Calculated properties

Formula	Space group	System	Functional	Remark	Result
tetragonal SrSiN2	I-42d	-	G0W0+BSE	-	lowest direct exciton binding energy 0.395 eV; optical gap (lowest bright exciton) 4.953 eV; refractive index n at 589 nm with electron-hole interaction 2.276
rhombohedral ZnSiSe3	R-3	-	TASK	-	computed bandgap energy 1.90 eV
FeAgNi	I4mm	-	PBEsol	-	min. optical phonon freq. at Γ (imag. as negative) 125.7 1/cm
cubic MgLu3O	Pm-3m	-	PBEsol	-	D_calc 9.344 g/cm³; mean nearest-neighbour (NN) spacing 2.517 Å; unit-cell edge length a 4.648 Å; ⟨d⟩ from the Lu site to its 2 NNs 2.324 Å
rhombohedral La2CoSn	R3m	-1.6% biaxial strain in the (11-20) plane	LDA	-	density of electronic states g(E) within roughly 0.2 eV on either side of the Fermi level 0.894 states/eV per atom; Fermi velocity averaged over the Fermi surface 2.532 10⁵ m/s; ΔE vs. the undeformed cell 2.376 meV per atom; mean in-plane normal stress in the tension-positive convention -1.053 GPa
orthorhombic Nb2WCN2	Amm2	+3% shear strain between [010] and [001]	rev-vdW-DF2	-	density of electronic states g(E) within roughly 0.2 eV on either side of the Fermi level 0.178 states/eV per atom
rhombohedral PbCdSTe	R3m	-	HSE06	-	formation energy -0.47 eV per atom
rhombohedral SrBaAsCl	R3m	-	r²SCAN	doubtful	hole conductivity effective mass (directional harmonic mean) 0.862 m₀
orthorhombic Ta3Ru4Cu	Pmmm	-	r²SCAN	-	density of electronic states g(E) within roughly 0.2 eV on either side of the Fermi level 0.289 states/eV per atom
trigonal Cd2Hg4STe5	P3m1	+0.5% uniaxial strain along [1-100]	Stillinger-Weber (force field)	-	ΔE vs. the undeformed cell 0.122 meV per atom; tension-positive uniaxial stress 0.247 GPa
tetragonal RbNa2CuO2	I4/mmm	-	TASK	doubtful	hole conductivity effective mass (directional harmonic mean) 3.341 m₀
ottemannite (Sn2S3)	Pnma	+1% uniaxial strain along [010]	HSE06	without LO-TO splitting	maximum zone-center phonon frequency (no LO-TO splitting) 326 1/cm
cubic Y3InS	Pm-3m	-	PET-MAD-S 1.6 (machine-learned potential)	-	modulus of rigidity (Hill average) 36.67 GPa; E_VRH 94.23 GPa; C11 165.4 GPa; C12 26.74 GPa; C44 23.24 GPa; isotropic Poisson ratio (VRH) 0.285
Mo3Rh5	Amm2	-	PET-MAD-S 1.6 (machine-learned potential)	without LO-TO splitting	maximum zone-center phonon frequency (no LO-TO splitting) 234 1/cm
Al5As2Sb3	I-4m2	-	r²SCAN	-	CBM effective mass 0.19 m₀
monoclinic AlBiSe	P21/m	-	MN12-SX	-	computed smallest direct gap 1.255 eV